Calculated properties

Mo5Si3 in I4/mcm, no. 140, interstitial silicon; r²SCAN + dilute-defect thermodynamics (remark: not checked against measurements); low-T effective defect formation energy, E_f^eff, for the on-stoichiometry crystal 5.00 eV
aqueous-phase C4H4O6²⁻, singlet, protonated at alcohol O ×2; ligand, in any protonation state: L-tartrate; ωB97M-V/SMD//B3LYP-D4 with no outer waters; HOMO level -9.441 eV; LUMO level (possibly a diffuse orbital) 1.040 eV; continuum-model energy of solvation -818.2 kJ mol⁻¹; dipole moment relative to the centre of mass 1.06 D
Re lattice-matched in-plane to an Au(111) substrate; GGA-PBEsol (remark: the same calculation in r2SCAN+rVV10 missed its lab check on wetting); incremental formation energy per atom of layer 1 vs. unstrained bulk metal (negative values indicate wetting) 2.04 eV; incremental formation energy per atom of layer 2 vs. unstrained bulk metal -0.76 eV; incremental formation energy per atom of layer 3 vs. unstrained bulk metal 0.47 eV; Δγ for the first monolayer, bulk-metal reference 4.52 J/m^2; binding energy per atom of the first monolayer relative to free atoms (positive = bound) 6.75 eV; ΔE_bury per atom (first ML beneath one substrate layer) -0.71 eV
elementary step Mo(cyclo[CCHCHCHCH])(ads) → Mo(ads) + cyclo[CCHCHCHCH](ads) on the Mo(321) surface; RPBE//rev-vdW-DF2; activation energy (E_a) relative to the adsorbed reactant state 0.11 eV
rearranged form of amorphous Al2O3 with OH, after adsorbing 0.9 HF per nm², reaction HF(g) → HF(surface, split or whole), 1.11 nm² cell; RPBE//r²SCAN+rVV10 (remark: not checked against measurements; a rebuilt layer, which a real surface needn't reach; one patch of a glass that a learned potential made); coverage-averaged reaction energy, 0 → this coverage -1.40 eV
bare (111)-oriented rhodium surface, surface Rh atom (bonded to 9 Rh, and to Al of the adsorbate; level with the adsorbate-free surface's top heavy atom; one of 2 alike) beside reacted AlMe2(OiPr) (split into C4H10AlO (on Rh) and CH3 (on Rh)), coverage 1.01 per nm²; PBEsol ΔSCF on r²SCAN+rVV10 geometries (remark: its lab check passed, but had no case like this; other products may be lower); Rh 3d5/2 binding energy (referenced to the Fermi level, calibrated to one measured line) 306.80 eV; Rh 3d5/2 chemical shift referenced to the substrate's own Rh 3d5/2 line -0.42 eV
the gas-phase ion-pair formation e⁻ + As2H4 → AsH2AsH⁺ + H⁻ + e⁻, parent molecule: diarsane; PBE0-D3(BJ)//ωB97X-D3(BJ) (remark: not checked against measurements); 0 K thermochemical limit for the reaction 10.56 eV
Si0.5Ge0.5(100)-(2×1), with one Cl on each dimer atom, etch step (*Si)GeCl3 → *SiCl + GeCl2(g) (GeCl2 leaving; once the site has reacted with 2 HCl), at the Ge that starts bonded to Cl at 2.15, Cl at 2.16, Cl at 2.16 and Si at 2.45 Å, whose 2.16 Å bond breaks, whose 2.45 Å bond breaks, 1.22 nm² cell; RPBE//r²SCAN+rVV10 (remark: r2SCAN+rVV10 missed its lab check on desorption; includes the strain of a crowded layer; may include the relief of strain in an etched pit; one random arrangement of the alloy); net energy change of the reaction ending in isolated products -1.40 eV; energy required to desorb the volatile reaction product -0.36 eV
isolated Mn atom on substrate-free 1H-MoSe2 single layer with a through-thickness Se divacancy, one Se atom missing from each face at the same lateral site, where it lands, in a periodic sheet of 79 atoms; HSE06+rVV10 on r²SCAN+rVV10 geometries; top filled electronic level, measured from the vacuum level on the side where the atom sits -5.48 eV; lowest unoccupied level relative to vacuum on the atom side -3.92 eV
initially bare NiO(100) after substitution of 2.9 O per nm², each by 2 Cl, reaction O(surface) + 2 HCl(g) → 2 Cl(surface) + H2O(g), 1.38 nm² cell; HSE06//r²SCAN+rVV10 (remark: not checked against measurements; a rebuilt layer, which a real surface needn't reach); coverage-averaged reaction energy, 0 → this coverage -1.17 eV; coverage-averaged reaction energy, 0.7 nm⁻² → this coverage -1.26 eV
reaction Ti(CH3CH(CH3)O)* → Ti(CH3C(CH3)O)* + H* on N/Ti-terminated TiN(100); RPBE//rev-vdW-DF2 (remark: the barrier may be too low, as DFT didn't follow the whole path; the top lies below the separated reactants or products); activation energy (E_a) relative to the adsorbed reactant state 0.77 eV
gas-phase reaction AlCl2(OiPr) → AlCl2(OH) + propene; PBE0-D3(BJ); modulus of the imaginary harmonic frequency of the transition structure 1578 cm⁻¹; TS C-H bond distance (cleaving bond) 1.282 Å; TS O-C bond distance (cleaving bond) 2.078 Å; d_TS(O-H), forming bond 1.379 Å
wurtzite AlN with 25% Zn and 25% Ti on the cation sublattice, stress-free, one quasi-random Al24Zn12Ti12N48 cell; r²SCAN+rVV10; unit-cell volume per cation site 22.32 Å3; c/a axial ratio 1.586; average internal parameter u 0.3834
an isolated pair of neutral B and P atoms, lowest electronic state found, head-on collision, by centre-of-mass energy; scalar-relativistic CCSD(T) (remark: not checked against measurements); r_min(E = 1000 eV) 0.2761 Å
W in Im-3m, no. 229, suspended 0.86 nm diameter [111]-oriented nanowire, 10 atoms per repeat, 300 K, current along the wire; PBEsol on rescaled r²SCAN geometries (remark: not checked against measurements); G_ball 11.0 G₀; ballistic conductance per unit area 1.48 ×10¹⁵ S/m²; Sharvin conductance per unit area relative to the bulk value 1.55; electrical conductivity normalized to the bulk value for the same constant relaxation time 0.899
hexagonal wurtzite AlN containing yttrium on 8.33% of cation sites, arranged as whole columns along [0001], stress-free, Al44Y4N48 cell, single domain; r²SCAN+rVV10 (remark: not checked against measurements); piezoelectric tensor component e33 1.53 C/m²; piezoelectric tensor component e31 -0.62 C/m²; piezoelectric tensor component e15 -0.38 C/m²; e31,eff of a substrate-clamped thin film -1.09 C/m²
2-atom nickel nucleus on α-cristobalite SiO2(101) bearing 4.9 single (non-geminal) silanols per nm², unreacted with the surface; r²SCAN+rVV10 (remark: this method missed its lab check; may include a change of the surface itself; rests on an intact structure that is metastable against reacting with the surface); energy of the heaped or upright form less the flat-lying form -0.09 eV
one Al atom on free-standing graphene with a six-atom hole (one ring) whose 6 rim atoms each carry one H; r²SCAN+rVV10 (remark: not checked against measurements); ΔE‡ for passage through the sheet, relative to the landing site 1.54 eV
Ga2O3 with an amorphous structure, O atom (bonded to 3 Ga; 3.60 Å from the defect) at an O vacancy (charge 0; the missing O was bonded to 3 Ga; nearest metals Ga at 1.3 Å, Ga at 1.8 Å, Ga at 1.9 Å, Ga at 3.2 Å and Ga at 3.4 Å); r²SCAN (remark: not checked against measurements; a learned potential made the glass; includes a lasting rearrangement of the glass; with the core hole its sign may differ); initial-state chemical shift of the O 1s binding energy from its mean in the defect-free film 0.89 eV; initial-state O 1s core-level shift (CLS) from the same atom's binding energy in the pristine structure 0.04 eV
F at an interstitial site in amorphous InGaZnO4 formed by cooling at 3 K/ps, at a site where it rests at charge -1 as a fluoride ion, with F bonded to In at 2.15 Å, In at 2.24 Å, In at 2.29 Å, Fermi level at the conduction band minimum, against ½F2; HSE06 (relaxed in HSE06) (remark: a learned potential made the glass; not checked against measurements; one site in one model); charged-state formation energy (q = -1) -3.09 eV
monoclinic P21/c HfO2 co-doped with Al (6.25%) and Nb (6.25%) on the cation sublattice, stress-free, one quasi-random Hf28Al2Nb2O64 cell; LDA (remark: not checked against measurements); relative energy with respect to the ferroelectric Pca2_1 phase -50.7 meV per formula unit
Ir(111) with adsorbed CHCCHCHCHC; RPBE//rev-vdW-DF2 (remark: the same calculation in rev-vdW-DF2 missed its lab check); E_form using CH4 gas and H2 gas as references 7.49 eV
H interstitial in amorphous In-Ga-Zn-O (In:Ga:Zn = 1:3:6), 154-atom sample no. 2; r²SCAN (remark: a learned potential made the glass; the activation energy is too high, to judge by measurements); macroscopic migration barrier, highest saddle on the easiest long-range path minus deepest-site energy, q = +1 1.25 eV
bare Co(0001), ordered monolayer of the phosphonic acid C12H27O3P (R-PO(OH)2 → RPO3H* + ½ H2, R = dodecyl), 3.17 molecules per nm², 1 per cell; rev-vdW-DF2 (remark: this kind of calculation missed its lab check); molecular layer thickness, taken as the vertical distance from the uncoated surface's top atom to the layer's top atom, H not counted 11.4 Å
gas-phase reaction GaCpCl2 → GaCl2 + Cp; PBE0-D3(BJ); d_min(Ga-C) to the leaving ligand in the reactant 2.108 Å; upper end of the range of Ga–C distances to the leaving ligand in the optimized reactant structure 3.138 Å; cumulative Wiberg-Mayer bond order of the leaving ligand to the remaining fragment 1.08; net charge on the dissociating ligand in the undissociated reactant from Bader analysis -0.34 e; electronic dissociation energy with fragments kept at their geometries in the reactant 292 kJ mol⁻¹
amorphous SiBCN with 8% H (modelled as Si28B24N54C8H10), one N2 molecule, at one cell's bottleneck, centred 1.69 Å from the nearest atom of the undisturbed glass, closest contact N to H 1.77 Å; rev-vdW-DF2 on r²SCAN+rVV10 geometries (remark: not checked against measurements; the glass is a bond-switching model; for the intact gas, which may also react with the glass; what the saddle joins is unconfirmed; the top is approximate, as no saddle converged); overall permeation barrier along the optimal minimum-energy path (MEP) through the glass, referenced to the isolated gas species 0.76 eV; diffusion activation energy E_D (maximum along the most favourable pathway through the glass, measured from the most stable site) 1.06 eV
wurtzite AlN in P63mc, no. 186, manganese interstitial, charge +1, no free-carrier scattering, 1e20 defects/cm³, averaged over directions; PBEsol (partly with r²SCAN force constants) + T-matrix and Boltzmann transport (remark: the same calculation in r2SCAN missed its lab check on dopants that give free carriers; the defect's scattering is probably a little low); lattice thermal conductivity κ_L at room temperature with the defect modeled as a massless force-constant perturbation 216 W/m-K
Al3Nb in I4/mmm, randomly placed Nb vacancies, D022 structure, 3.1 per 100 lattice sites, or 12% of the Nb sites; r²SCAN on PBEsol geometries; N(E_F) 0.17 states/(eV atom)
molybdenum incorporated at one Si lattice site 1.5 Å beneath the IrSi(011) surface (Si-terminated), axes b < a < c; RPBE on rescaled rev-vdW-DF2 geometries (remark: the same calculation in rev-vdW-DF2 missed its lab check on pure metals; a whole plane shifted sideways, so it may depend on the slab's size; reference state: a whole plane shifted sideways, so it may depend on the slab's size); segregation energy relative to the equivalent site 4.5 Å below the surface (negative if this site is favored) -0.04 eV
dissociative ionization of gaseous SiF3(O2CH) into SiF2(O2CH) + F⁺ + 2 e⁻ by electron impact; ωB97M-V//ωB97X-D3(BJ) (remark: not checked against measurements); 0 K thermochemical limit for the reaction 24.22 eV
a free-standing (100) film of 8 cation layers cut from tetragonal (P42/nmc) Hf0.5Zr0.5O2, indexed on a 3.6 × 3.6 × 5.2 Å cell, Hf and Zr in alternate planes, with 3 × (O replaced by 2 F) on each face per 37 Å² cell; r²SCAN+rVV10 (remark: not checked against measurements; it may have no barrier to the lower form; rough, as the bare film leaves this phase; only metastable); surface reaction energy for HF on the bare film, per O swapped for 2 F with H2O eliminated (negative if downhill) -1.837 eV
NbAs in I41md, no. 109, freestanding 1.21-nm-thick (100)-oriented thin film, 7 atomic layers, 300 K, current along [001]; RPBE on rescaled r²SCAN geometries (remark: not checked against measurements; functionals differ widely on its moments; very sensitive to the Fermi level); ballistic conductance normalised to width 1.71 G₀/nm; ballistic conductance per unit area 0.108 ×10¹⁵ S/m²; Sharvin conductance per unit area relative to the bulk value 4.89; electrical conductivity normalized to the bulk value for the same constant relaxation time 2.83; G↑/(G↑ + G↓) in the ballistic limit (↑ = majority spin) 49 %